First-principles data

## MgSrKF5 (space group P4/nmm)
r2SCAN+rVV10 results
mass per unit volume: 3.75 g/cm³
formation energy with respect to competing phases: 64 meV per atom
E_coh per atom: 4.95 eV/atom

## KBrO3 (space group R3m)
r2SCAN+rVV10 results
net spin moment: 0.00 μ_B/atom